gas-phase reaction Al(C2H5)2(MeCp) → Al(C2H5)(MeCp)(CH2) + CH3
functional: a collision-limit estimate on CCSD(T)//PBE0-D3(BJ) with Lindemann falloff
remark: not checked against measurements
log k upper limit (base 10, k in s⁻¹) at 300 °C and 100 Pa N₂: -11.7

gas-phase reaction WO2Br2 → WO2Br + Br
functional: a collision-limit estimate on CCSD(T)//PBE0-D3(BJ) with Lindemann falloff
remark: not checked against measurements
log k upper limit (base 10, k in s⁻¹) at 300 °C and 100 Pa N₂: -18.5

gas-phase reaction Pt(acac)2 → Pt(CH3C(O)CHCO)(acac) + CH3, acac: acetylacetonate
functional: a collision-limit estimate on CCSD(T)//PBE0-D3(BJ) with Lindemann falloff
remark: not checked against measurements
log k upper limit (base 10, k in s⁻¹) at 300 °C and 100 Pa N₂: -10.7

the gas-phase reaction AlH(CH3)I → AlH(CH3) + I
functional: a collision-limit estimate on r²SCAN-D4//PBE0-D3(BJ) with Lindemann falloff
remark: not checked against measurements
log k upper limit (base 10, k in s⁻¹) at 300 °C and 100 Pa N₂: -15.8